First-principles data

| crystal | space group | case | theory | result |
|---|---|---|---|---|
| Ra3Si6O9N4 | P3 | - | r2SCAN shifted to the HSE06 gap | long-wavelength index of refraction 1.76; optical dielectric constant 3.09; index of refraction n for 589 nm light 1.78; birefringence in the long-wavelength limit 0.006; birefringence Δn at 589 nm 0.007; constringence 61 |
| Y4Mg3Ni2 | P2/m | - | DFT (r2SCAN) | Ni–Ni nearest-neighbor distance 2.45 Å; minimum Y–Ni interatomic distance 2.69 Å; minimum Mg–Ni interatomic distance 2.99 Å; Mg–Mg nearest-neighbor distance 3.07 Å |
| Cs6MnTe4 | P6_3mc | - | r2SCAN+rVV10 | Vzz(Mn) 0.191 ×10²¹ V/m²; Mn quadrupolar asymmetry parameter ηQ 0.00; Mn quadrupolar coupling magnitude 1.53 MHz; maximum manganese nuclear quadrupole resonance (NQR) frequency 0.458 MHz |
| KRbS2SeSi | C2/m | - | r2SCAN+rVV10 | mean Bader atomic volume of rubidium 28.7 Å^3; mean Bader atomic volume of potassium 21.9 Å^3; mean Bader atomic volume of silicon 6.7 Å^3; mean Bader atomic volume of selenium 43.2 Å^3; mean Bader atomic volume of sulfur 36.1 Å^3 |
| Cs2P2Rb | C2/c | - | hybrid DFT (HSE06) | calculated smallest direct band-gap energy Eg,dir 0.52 eV |
| FeO6TaTi | P4_2nm | - | r2SCAN+U | occupation n_2p per O atom 5.0; mean energy of the filled oxygen 2p states measured from the valence band edge -2.78 eV |
| Cs2NaUCl6 | Fm-3m | - | r2SCAN+U | μ0M 0.11 T |
| Br4KPu | C2/m | - | hybrid DFT (HSE06) | calculated smallest direct band-gap energy Eg,dir 3.33 eV |
| Mg8Pd | I4/mmm | - | DFT (r2SCAN) | volume-normalized absorption cross section of a small nanosphere in water (400–700 nm) 7.7 μm²/μm³; volume-normalized absorption cross section of a small nanosphere in water (700–1350 nm) 2.1 μm²/μm³ |
| La3Rh2Si4 | C2/m | - | DFT (r2SCAN) | cell volume per atom 21.9 A^3/atom |
| HfIn3Pd12 | P4/mmm | - | DFT (r2SCAN) | volume-normalized absorption cross section of a small nanosphere in water (400–700 nm) 14 μm²/μm³; volume-normalized absorption cross section of a small nanosphere in water (700–1350 nm) 4.5 μm²/μm³ |
| BiCsPd2 | Pmmn | - | r2SCAN+rVV10 | Pd quadrupolar coupling magnitude 76.3 MHz; maximum palladium nuclear quadrupole resonance (NQR) frequency 22.9 MHz; Vzz(Bi) -9.26 ×10²¹ V/m²; Bi quadrupolar asymmetry parameter ηQ 0.83; Bi quadrupolar coupling magnitude 94.5 MHz; maximum bismuth nuclear quadrupole resonance (NQR) frequency 14.8 MHz |
| Bi4PdPt2 | C2/m | - | r2SCAN+rVV10 | Fermi-level DOS including spin-orbit effects 0.44 per eV per atom |
| LuSeCl | Pmmn | - | r2SCAN+rVV10 | DOS effective mass m*_DOS (holes) 1.4 m0; effective density of states for holes at T = 300 K 4.1e+19 cm^-3; splitting of the top two valence bands 0.30 eV |
| CoPtSi4Y2 | Amm2 | - | DFT (r2SCAN) | volume-normalized absorption cross section of a small nanosphere in water (400–700 nm) 17 μm²/μm³; volume-normalized absorption cross section of a small nanosphere in water (700–1350 nm) 7.6 μm²/μm³ |
| GaN2Zr3 | P6_3/mmc | - | DFT (r2SCAN) | interband ε2 at 3 eV 9.5; interband ε2 at 5 eV 5.9 |
| TlLa5Te4 | I4/m | - | r2SCAN+rVV10 | Tl-6s N(EF) per eV per Tl atom 0.004; Tl-6p N(EF) per eV per Tl atom 0.39; La-5d N(EF) per eV per La atom 0.61; La-4f N(EF) per eV per La atom 0.13; Te-5s N(EF) per eV per Te atom 0.004; Te-5p N(EF) per eV per Te atom 0.060 |
| AsRh5Sn | P4/mmm | - | DFT (r2SCAN) | formation energy from the elements -0.31 eV/atom |
| Ir3Sr3Zn | Cmcm | iridium-193 Mössbauer spectra | DFT (r2SCAN) | mean IS (vs. metallic Ir) 1.85 mm/s |
| CaLaB5O10 | P21/c | - | DFT (r2SCAN) | valence-band hole effective mass at an angle of 15° to a 9.8 m0; b-axis hole mass mh,b 25 m0; hole mass 15° off the ab-plane normal 30 m0 |
| β-F2Sn | - | - | r2SCAN + SOC | magnitude of the valence-band spin splitting 0.00 meV; magnitude of the conduction-band spin splitting 0.00 meV |
| GaInO5Zn2 | P6_3/mmc | - | DFT (r2SCAN) | elastic modulus c11 249 GPa; elastic modulus c12 143 GPa; elastic modulus c13 124 GPa; elastic modulus c33 274 GPa; elastic modulus c44 52.9 GPa |
| LaSn | Cmcm | - | DFT (r2SCAN) | mean Bader atomic volume of lanthanum 26.7 Å^3; mean Bader atomic volume of tin 37.8 Å^3 |
| AgPSe3 | P21/c | - | r2SCAN+rVV10 | calculated band gap 0.00 eV |